DFT results

compound, symmetry, case, functional, remark, result, observed
Ca3In, Fm-3m, +1% biaxial strain in the (001) plane, WC, -, density of electronic states g(E) within roughly 0.2 eV on either side of the Fermi level 0.667 states/eV per atom; mean Fermi speed 4.167 10⁵ m/s; energy relative to the unstrained structure 0.624 meV/atom; ⟨σ∥⟩ (tension positive) 0.328 GPa, -
YPb3, Pm-3m, -, r²SCAN, -, density of electronic states g(E) within roughly 0.2 eV on either side of the Fermi level 0.558 states/eV per atom; mean Fermi speed 6.867 10⁵ m/s; Voigt–Reuss–Hill shear modulus 9.45 GPa; E_Hill 26.80 GPa; elastic tensor component C11 58.27 GPa; elastic tensor component C12 52.67 GPa, -
AuGa3, "Pm-3n, no. 223", -, r²SCAN+SOC, doubtful, density of electronic states g(E) within roughly 0.2 eV on either side of the Fermi level 0.387 states/eV per atom, -
CNb, "P63/mmc, no. 194", -, GGA-PBEsol, -, density of electronic states g(E) within roughly 0.2 eV on either side of the Fermi level 0.211 states/eV per atom, -
PtSi4Ti2Zr, "Pm, no. 6", -, rSCAN, -, density of electronic states g(E) within roughly 0.2 eV on either side of the Fermi level 0.531 states/eV per atom, -
stumpflite (PtSb), -, under biaxial strain of -1% in the (11-20) plane, revTPSS, -, density of electronic states g(E) within roughly 0.2 eV on either side of the Fermi level 0.460 states/eV per atom, -
SiTi, "Cmmm, no. 65", Cmmm starting structure, GGA-PBEsol, -, density of electronic states g(E) within roughly 0.2 eV on either side of the Fermi level 0.566 states/eV per atom, -
Ga2GeTe4, "I-4m2, no. 119", under 4 GPa, GGA-PBE, doubtful, density of electronic states g(E) within roughly 0.2 eV on either side of the Fermi level 0.462 states/eV per atom, -
AsNb2P, "Imm2, no. 44", "ε_[001] = +0.75%, uniaxial", GGA-PBE, doubtful, density of electronic states g(E) within roughly 0.2 eV on either side of the Fermi level 0.202 states/eV per atom, -
PtZn, P63/mmc, -, GGA-PBEsol, -, density of electronic states g(E) within roughly 0.2 eV on either side of the Fermi level 0.272 states/eV per atom, -
PbTiSe3, -, sheet, rev-vdW-DF2, -, density of electronic states g(E) within roughly 0.2 eV on either side of the Fermi level 0.400 states/eV per atom, -
fcc Ni, -, -, rSCAN, -, density of electronic states g(E) within roughly 0.2 eV on either side of the Fermi level 1.287 states/eV per atom; mean Fermi speed 3.422 10⁵ m/s; spin polarization near EF -77.62 %; max. atomic spin moment ms 0.737 μB, "ordered moment 0.6 μB (fcc, for Ni, 0 K, neutron diffraction)"
MoW3, "P2/m, no. 10", under biaxial strain of -0.8% in the (100) plane, AM05, -, density of electronic states g(E) within roughly 0.2 eV on either side of the Fermi level 0.485 states/eV per atom; mean Fermi speed 7.397 10⁵ m/s, -
NbS4W, "P-6m2, no. 187", under biaxial strain of +4.5% in the (0001) plane, GFN1-xTB (tight binding), -, density of electronic states g(E) within roughly 0.2 eV on either side of the Fermi level 0.817 states/eV per atom; energy relative to the unstrained structure 37.83 meV/atom; ⟨σ∥⟩ (tension positive) 7.332 GPa, -
Al3N4Sb, "P-43m, no. 215", -, LAK, -, density of electronic states g(E) within roughly 0.2 eV on either side of the Fermi level 0.255 states/eV per atom, -
GeSiW, "Cmcm, no. 63", "+1.6% strain along the [100] axis, no transverse cell relaxation", GGA-PBE, doubtful, density of electronic states g(E) within roughly 0.2 eV on either side of the Fermi level 0.144 states/eV per atom, -
Hf2TiC3, Immm, -, GGA-PBEsol, -, "density of electronic states g(E) within roughly 0.2 eV on either side of the Fermi level 0.147 states/eV per atom; orientationally averaged unscreened plasma frequency 3.483 eV; bulk resistivity × MFP, directional mean 26.61 10⁻¹⁶ Ω m²", -
YSn3, Fm-3m, on the lattice of YCd3, PW91, -, density of electronic states g(E) within roughly 0.2 eV on either side of the Fermi level 0.737 states/eV per atom; elastic tensor component C11 29.62 GPa; elastic tensor component C12 151.4 GPa; elastic tensor component C44 15.92 GPa, -
NbRu4TaTi2, "Pmmm, no. 47", -, WC, -, density of electronic states g(E) within roughly 0.2 eV on either side of the Fermi level 0.804 states/eV per atom, -
C2NbZr, "P4/nmm, no. 129", -, r²SCAN, doubtful, density of electronic states g(E) within roughly 0.2 eV on either side of the Fermi level 0.313 states/eV per atom, -
BiFeO3, "R3c, no. 161", non-spin-polarized, GGA-PBEsol, -, density of electronic states g(E) within roughly 0.2 eV on either side of the Fermi level 1.029 states/eV per atom; energy relative to the ferromagnetically initialized state 299.5 meV per Fe atom, -
SSc, "Fm-3m, no. 225", keeping the LaS lattice, GGA-PBEsol, -, density of electronic states g(E) within roughly 0.2 eV on either side of the Fermi level 0.911 states/eV per atom; mean Fermi speed 4.609 10⁵ m/s, -
CoHfNiY, "Pmc21, no. 26", "+2.4% strain along the [100] axis, no transverse cell relaxation", GGA-PBEsol, -, density of electronic states g(E) within roughly 0.2 eV on either side of the Fermi level 0.739 states/eV per atom; energy relative to the unstrained structure 4.514 meV/atom; tension-positive uniaxial stress 3.721 GPa, -
CuInTb, "P-62m, no. 189", under biaxial strain of -2.25% in the (0001) plane, r²SCAN, -, density of electronic states g(E) within roughly 0.2 eV on either side of the Fermi level 0.590 states/eV per atom; spin polarization near EF -19.89 %; max. atomic spin moment ms 6.127 μB, -
BCZr2, "P4/mmm, no. 123", keeping the Zr2CN lattice, revPBE, -, density of electronic states g(E) within roughly 0.2 eV on either side of the Fermi level 0.315 states/eV per atom; mean Fermi speed 7.406 10⁵ m/s, -
NiSi4Ti2W, "Pm, no. 6", under biaxial strain of -1.2% in the (001) plane, GGA-PBEsol, -, density of electronic states g(E) within roughly 0.2 eV on either side of the Fermi level 0.438 states/eV per atom; energy relative to the unstrained structure 3.276 meV/atom; ⟨σ∥⟩ (tension positive) -3.410 GPa, -
La2MnAlO6, P4/mmm, at 5 GPa, GGA-PBE, doubtful, density of electronic states g(E) within roughly 0.2 eV on either side of the Fermi level 0.181 states/eV per atom; spin polarization near EF -36.93 %, -
Li2SnTe6W, "R3, no. 146", -, rSCAN, -, density of electronic states g(E) within roughly 0.2 eV on either side of the Fermi level 0.436 states/eV per atom, -
Bi4CdInSr2, "I-4m2, no. 119", -, GGA-PBEsol, -, density of electronic states g(E) within roughly 0.2 eV on either side of the Fermi level 0.291 states/eV per atom, -
CuNiY, "Imma, no. 74", -, LDA, -, density of electronic states g(E) within roughly 0.2 eV on either side of the Fermi level 0.708 states/eV per atom, -
rock-salt LaS, Fm-3m, -, GGA-PBE, -, "density of electronic states g(E) within roughly 0.2 eV on either side of the Fermi level 0.586 states/eV per atom; mean Fermi speed 6.799 10⁵ m/s; orientationally averaged unscreened plasma frequency 5.689 eV; bulk resistivity × MFP, directional mean 11.27 10⁻¹⁶ Ω m²", -
B2 PdTi, Pm-3m, -, LDA, -, density of electronic states g(E) within roughly 0.2 eV on either side of the Fermi level 1.612 states/eV per atom; mean Fermi speed 3.442 10⁵ m/s, -